| formula | space group | theory | formation energy [eV per atom] |
|---|---|---|---|
| Ga$_4$Al$_3$As$_3$Sb$_4$ | R3m | MACE-MPA-0 (machine-learned potential) | -0.2 |